First-principles data

| compound | space group | system | theory | result | measured |
|---|---|---|---|---|---|
| SrNdCuS3 | Pnma | - | r²SCAN | density 4.96 g/cm3; energy above the convex hull of competing phases -21 meV atom⁻¹ | - |
| Zr8In | I4/mmm | - | r2SCAN+rVV10 | cell volume per atom 22.8 Å³/atom | - |
| K2NiF4-type Ba2ZrS4 (100) | - | - | r2SCAN+rVV10 | surface energy σ 0.64 J/m^2 | - |
| RbCuPdSe5 | P21/m | - | HSE06 | theoretical smallest direct gap 1.85 eV; theoretical electronic band gap E_g with SOC included 1.76 eV | - |
| ruarsite (RuAsS) | P21/c | - | r2SCAN+rVV10 | cell volume per atom 16.1 Å³/atom | - |
| alpha-PbO2-type SnO2 | Pbcn | - | HSE06 | ΔE_f -1.67 eV/atom | SnO2 (tetragonal, P42/mnm): formation enthalpy -577.6 kJ/mol, or -1.995 eV/atom (298.15 K) |
| orthorhombic perovskite CaZrO3 | - | element: O | r²SCAN | average O 1s screening shift 1.58 eV | - |
| Fe2Ir3 (01-15) | R-3m | - | r²SCAN | WF 5.22 eV | - |
| Y7HfPd8Bi8 | F-43m | (310) surface | r²SCAN | surface energy σ 1.11 J/m^2 | - |
| La2Ni12P7 | P-6 | - | r²SCAN | ΔE_f -0.76 eV/atom | - |
| Bi5Ga2O12 | C2/m | - | r2SCAN+rVV10 | density 9.01 g/cm3; energy above the convex hull of competing phases 54 meV atom⁻¹; atomisation energy per atom 4.22 eV/atom; N(E_F) 0.33 per eV per atom | - |
| Ba2MoO5 | Pnma | - | r2SCAN+rVV10 | G 48 GPa; Young's modulus 124 GPa | - |
| Ca3Sn2O7 | Cmc21 | - | QSGW | lowest direct quasiparticle bandgap at the QSGW level 6.39 eV | - |
| La2MoO5 | P4/m | - | r²SCAN | ΔE_f -3.19 eV/atom | - |
| AgGaTeS | Cc | Co on Ga's site | r2SCAN+rVV10, against HSE06's band edges | acceptor energy level E_A measured from the top of the valence band 0.40 eV; ionisation energy of the defect's deepest level with respect to the closer band edge 0.40 eV; photon energy ħω_max at the maximum of the defect emission band 1.11 eV; classical energy barrier to non-radiative capture at the defect 2.56 eV | - |
| Ti2VO4 (010) | Fdd2 | - | r2SCAN+U+rVV10 | surface energy σ 1.61 J/m^2 | - |